{"compound": "Gd2Co2BC3", "space_group": "P1", "method": "DFT-PBEsol", "mean distance from B to its nearest neighbour [Å]": 1.490}